DFT results

a-HfO2 with a surface OH coverage of 6.7 per nm², reaction O-H* + HfCp(NMe2)3 → O-Hf(C5H5)(NMe2)2* + HNMe2 (HfCp(NMe2)3 = (cyclopentadienyl)tris(dimethylamido)hafnium) at a full inhibitor layer of trimethoxy(phenyl)silane (bound by SiPh(OMe)3 + H* → SiC8H11O2* + CH4O; 2.5 per nm²), 1.19 nm² cell by HSE06-D3(BJ)//r²SCAN+rVV10 (remark: not checked against measurements; a structure isn't fully relaxed; from a constrained structure, not a true saddle; one patch of a glass that a learned potential made) → apparent barrier (transition state vs. separated reactants) 5.28 eV, activation barrier relative to the adsorbed state 6.12 eV, change in transition-state energy due to the inhibitor (inhibited − uninhibited, most favorable site on each) 7.03 eV